{"formula": "PbOs(PO4)2", "sg": "C2/m", "xc": "r2SCAN meta-GGA", "lead electric field gradient (V_zz) [×10²¹ V/m²]": -19.9, "quadrupole asymmetry parameter for lead": 0.45, "phosphorus electric field gradient (V_zz) [×10²¹ V/m²]": -3.14, "quadrupole asymmetry parameter for phosphorus": 0.19}
{"formula": "Ca2FeCoB2", "sg": "P-4m2", "xc": "r²SCAN+rVV10", "cobalt electric field gradient (V_zz) [×10²¹ V/m²]": 4.07, "quadrupole asymmetry parameter for cobalt": 0.00, "absolute value of the nuclear quadrupole coupling constant of cobalt [MHz]": 41.4, "highest nuclear quadrupole resonance frequency of cobalt [MHz]": 8.87, "boron electric field gradient (V_zz) [×10²¹ V/m²]": 1.20, "quadrupole asymmetry parameter for boron": 0.26}